With ωB97M(2) with measured sublimation enthalpies, we obtain for the reaction 1/2 [RhCl(CO)2]2(g) + 1/2 HCOOH(g) → Rh(s) + 1/2 CO2(g) + 2 CO(g) + HCl(g) (remark: the same calculation in ωB97M-V missed its lab check) a ΔH_rxn(298 K) of 1.01 eV.
Calculations on the reaction MoOCl4(g) + 3 H2(g) → Mo(s) + 4 HCl(g) + H2O(g) with CCSD(T) with measured sublimation enthalpies yield a ΔH_rxn(298 K) of -0.89 eV.
Calculations on the reaction Ru(CH2CHCHCH2)(PhEt)(g) + 11/2 O2(g) → Ru(s) + PhEt(g) + 4 CO2(g) + 3 H2O(g) (PhEt: ethylbenzene) with ωB97M(2) with measured sublimation enthalpies (remark: the same calculation in ωB97M-V missed its lab check) yield a ΔH_rxn(298 K) of -24.77 eV.
With ωB97M-V with measured sublimation enthalpies, we obtain for the reaction IrF6(g) + 3 H2(g) → Ir(s) + 6 HF(g) (remark: this method missed its lab check) a ΔH_rxn(298 K) of -7.48 eV.
With ωB97M(2) with measured sublimation enthalpies and rev-vdW-DF2's formation energy of the solid, we obtain for the reaction Pt(MeCp)(CH3)3(g) + 1/2 Si2H6(g) → PtSi(s) + cyclo[C(CH2)CHCHCHCH](g) + 3/2 C2H4(g) + 7/2 H2(g) (remark: the same calculation in ωB97M-V missed its lab check) a ΔH_rxn(298 K) of -0.17 eV.
Calculations on the reaction Ru(EtCp)2(g) + SiHCl3(g) → RuSi(s) + 2 cyclo[C(CHCH3)CHCHCHCH](g) + 3 HCl(g) with ωB97M-V with measured sublimation enthalpies and rev-vdW-DF2's formation energy of the solid (remark: this method missed its lab check) yield a ΔH_rxn(298 K) of 3.62 eV.